r2SCAN+rVV10//rev-vdW-DF2 predicts that HCHO* → HCO* + H* on EtCp-precovered Ru(0001) (1.9 EtCp/nm²) (simulation cell of 1.59 nm² in the surface plane) (remark: the same calculation in rev-vdW-DF2 missed its lab check on clean surfaces' barriers; an adsorbed state may be short-lived) has an ETS − E(separately adsorbed products) of 0.45 eV.